DFT results

We ran r²SCAN+SOC on Mn5Mo2 [I4/mmm] (remark: doubtful) and found that its magnetic moment is 2.2 μ_B/atom.
When Hf4ZrSnN8 [Amm2, No. 38] (uniaxially strained by +2.4% along [010], zero transverse strain) is calculated with r²SCAN, the uniaxial stress (+ tensile, − compressive) is 12.95 GPa.
We ran HSE on SrFeCr2O8 [P-3m1, No. 164] (uniaxial strain ∥ [11-20]: +1%) and found that its N(E) within ~0.4 eV of EF is 0.148 states/eV per atom, its spin polarization near the Fermi level is -100 % and its largest local magnetic moment (spin contribution) is 4.053 Bohr magnetons.
When TaV5Nb [P-1, No. 2] (under 10 GPa) is calculated with r²SCAN, the a-axis length is 5.279 angstrom, the unit-cell parameter b is 6.744 angstrom, the lattice parameter c is 6.801 angstrom, the density is 8.953 g/cm^3, the mean NN distance is 2.516 angstrom and the distance from vanadium to the closest atom in its first coordination shell is 2.459 angstrom.
When SmAg2Zn [R-3m] is calculated with GGA-PBEsol, the ΔEf is -0.2 eV per atom.
When MgAgInSe2S [P1, No. 1] (P1 configuration, 56% heteroatomic pairs) is calculated with r²SCAN, the ΔEf is -0.9 eV per atom.
We ran r²SCAN on Rb3KCa2Pb2 [Pm, No. 6] and found that its density is 3.148 g/cm^3, its mean NN distance is 3.545 angstrom, its a-axis length is 7.503 angstrom, its unit-cell parameter b is 7.473 angstrom, its lattice parameter c is 7.600 angstrom and its interaxial angle β in the conventional cell is 102.0 degrees.
We ran MACE-MPA-0+D3(BJ) (machine-learned potential) on CdCu2I4 [I-42m] (remark: without LO-TO splitting) and found that its ω_max(Γ) is 143 cm-1.
We ran evGW0@PBEsol on YSiO [R-3m, No. 166] and found that its calculated Eg^dir is 1.492 eV and its 50th-percentile optical transition energy is 4.453 eV.
When MgZn4S4Se [Imm2] is calculated with AM05, the calculated Eg^dir is 2.129 eV.
We ran MACE-MPA-0 (machine-learned potential) on InCuO [R-3m] (remark: doubtful: it relaxed to a cell whose proportions differ from the given one's by over 8%) and found that its min. optical phonon freq. at Γ (imag. as negative) is -66.96 cm-1.
When C14H24N2NiO15P4 [C2/c] is calculated with optB86b-vdW+U, the largest local magnetic moment (spin contribution) is 1.794 Bohr magnetons.
We ran GGA-PBEsol on Ta4AlW5 [P4/mmm] (+2.4% biaxial strain in the (100) plane) and found that its average volume per atom is 17 A^3/atom.
We ran optB86b-vdW on Mg2SiGeP2As2 [P1] (P1 order with 50% unlike pairs) and found that its calculated Eg is 1.2 eV.
We ran GGA-PBEsol on Co3BSn [Pm-3m, No. 221] (remark: without LO-TO splitting) and found that its ω_max(Γ) is 690 cm-1.
When PbZrN2 [R-3m] (on the lattice of CaZrN2) is calculated with HSE, the elastic modulus C33 is 439.5 GPa, the elastic modulus C44 is 138.0 GPa, the polycrystalline Poisson's ratio ν (Hill average) is 0.285, the longitudinal wave velocity of the polycrystalline aggregate is 6.442 km/s, the polycrystalline transverse sound velocity is 3.535 km/s and the Debye characteristic temperature from elastic data is 496.7 K.
We ran GGA-PBEsol on Nb2TiN3 [Immm] and found that its average volume per atom is 10 A^3/atom.
We ran HSE on manganese distannide (MnSn2) [I4/mcm, No. 140] and found that its calculated Eg is 0.0 eV.
When Rh2CoAl3 [Cmmm, No. 65] is calculated with SevenNet-0 (machine-learned potential), the ΔEf is -0.9 eV per atom.
When TaCo2 [Fd-3m, No. 227] (uniaxial strain ∥ [111]: -3%) is calculated with GGA-PBEsol, the N(E) within ~0.2 eV of EF is 1.403 states/eV per atom, the spin polarization near the Fermi level is -17.04 %, the largest local magnetic moment (spin contribution) is 0.409 Bohr magnetons, the E(ε) − E(0) is 14.78 meV/atom and the uniaxial stress (+ tensile, − compressive) is -13.03 GPa.
We ran AM05 on Cu4Al3 [R3, No. 146] (remark: doubtful: it includes the strain energy of another functional's geometry) and found that its energy per atom referenced to the Immm structure is 30.92 meV/atom.
When Tl2TaSBr5 [I4mm, No. 107] is calculated with CAM-B3LYP, the calculated Eg^dir is 5.617 eV.
When Zn2CdSnO4 [Imm2, No. 44] is calculated with GGA-PBEsol, the electron band mass is 0.60 m0.
When Li2Si3O7 [Pbcm] (+1.6% uniaxial strain along [100], other dimensions held) is calculated with r²SCAN+rVV10, the calculated Eg^dir is 5.930 eV.